formula; space group; system; theory; result
Co2Ni2GaSb; P-6m2; -; MACE-MPA-0 (machine-learned potential); lowest optical phonon at the zone centre (negative if imaginary) -59.70 cm⁻¹
Ag3SeH; Pm-3m; -; DFT (LDA); volume 14.6 Å³/atom
LiBaOH; P4/nmm; -; MACE-MPA-0 (machine-learned potential); formation energy -1.54 eV/atom
Bi2Si3O9; P63/m; -2.4% uniaxial strain along [1-100]; DFT-HSE06; calculated band gap 4.99 eV